{"compound": "α-cristobalite SiO2(101) with 4.9 single silanols per nm²", "system": "band of the O-H stretch of weakly hydrogen-bonded OH bonded to Si (one mode per cell) at the reacting site before the step O-SiH3* + H2O → O-SiH2(OH)* + H2 (earlier: SiH3(NiPr2) binds at O-H and loses NiPr2 as HNiPr2), 1.6 nm² cell", "method": "r2SCAN+rVV10", "mean length of the stretching bonds [Å]": 0.963, "Cartesian force constant between the bond's two atoms (along the bond) [eV/Å²]": 48.5, "hydrogen-bond length from H to H [Å]": 2.03}
{"compound": "clean Si(001)-2×1", "system": "band of the Si-H stretch of SiH bonded to B, two Si and Sn (one mode per cell) at the reacting site after the step BH3(g) → BH2* + H* (at the two atoms of one dimer (bare Si and bare Sn)), 2.4 nm² cell", "method": "r2SCAN+rVV10", "remark": "the product may have lower forms", "mean length of the stretching bonds [Å]": 1.504, "Cartesian force constant between the bond's two atoms (along the bond) [eV/Å²]": 14.8}
{"compound": "β-Si3N4(0001) (NH2: 6.0 nm⁻², NH: 6.0 nm⁻²)", "system": "band of the C-C stretch of CH3 bonded to C (mixed with the Si-N stretch of NH bonded to Hf and Si; N-C stretch of CH2 bonded to C and N; the lower in wavenumber of 2 such; one mode per cell) at the reacting site before the step N-Hf(NH2)(NEtMe)2* + NH3 → N-Hf(NH2)2(NEtMe)* + HNEtMe (earlier: Hf(NEtMe)4 binds at N-H and loses NEtMe as HNEtMe, then NH3 replaces the grafted group's NEtMe with NH2, releasing HNEtMe), 1.5 nm² per periodic cell", "method": "PBEsol", "mean length of the stretching bonds [Å]": 1.527}
{"compound": "bare Ru(0001)", "system": "band of the C-O stretch of CO bonded to W (the lower in wavenumber of 2 such; 2 modes per cell) at the reacting site after the step W(CO)6 → W(CO)5* + CO*, 1.0 nm² cell", "method": "r2SCAN+rVV10", "remark": "the product may have lower forms", "mean length of the stretching bonds [Å]": 1.146, "Cartesian force constant between the bond's two atoms (along the bond) [eV/Å²]": 102.1}